DFT results

When the intermediate in the aqueous cleavage of the Ga-O bond of GaF2(H2O)-OGa(OH)2(H2O) (a cluster model of Ga2O3) by H2O2 (keeping its O-O bond) (3 further explicit waters, etchant at 1 mol/L, a path on which the metal first binds the new group; at this point: with the bond whole and a new group other than water on the metal) is calculated with ωB97M-V/SMD//B3LYP-D4, the Wiberg index of the scissile Ga–O bond to the leaving group is 0.41, the partial charge on the central Ga from IAO population analysis is 1.37 e and the IAO atomic charge on the departing O atom is -0.82 e.

When the first transition state in the aqueous cleavage of the Ga-O bond of Ga(OH)2(H2O)-OGa(OH)2(H2O) (a cluster model of Ga2O3) by oxalic acid (3 further explicit waters, etchant at 1 mol/L, a path on which the metal first binds the new group; at this point: Ga-O forms) is calculated with ωB97M-V/SMD//B3LYP-D4, the Wiberg index of the scissile Ga–O bond to the leaving group is 0.50, the partial charge on the central Ga from IAO population analysis is 1.41 e, the IAO atomic charge on the departing O atom is -0.84 e and the forming-bond Ga–O Wiberg index is 0.04.

When the intermediate in the aqueous cleavage of the Ga-O bond of [Ga(OH)3-OSi(OH)3]⁻ (a cluster model of a silicate of Ga) by HCl (3 further explicit waters, etchant at 1 mol/L, its parts already together, a path on which the metal first binds the new group; at this point: with the bond whole and a new group other than water on the metal) is calculated with ωB97M-V/SMD//B3LYP-D4, the Wiberg index of the scissile Ga–O bond to the leaving group is 0.62, the partial charge on the central Ga from IAO population analysis is 1.21 e, the IAO atomic charge on the departing O atom is -1.02 e and the Wiberg bond order of the new Ga–Cl bond is 0.80.

When the third transition state in the aqueous cleavage of the Ga-O bond of Ga(OH)2(H2O)-OIn(OH)2(H2O) (a cluster model of an oxide of In, Ga, Zn or Sn, such as IGZO or ITO) by oxalic acid (3 further explicit waters, etchant at 1 mol/L, a path on which the metal first binds the new group; at this point: Ga-O breaks) is calculated with ωB97M-V/SMD//B3LYP-D4, the Wiberg index of the scissile Ga–O bond to the leaving group is 0.06, the partial charge on the central Ga from IAO population analysis is 1.39 e and the IAO atomic charge on the departing O atom is -0.69 e.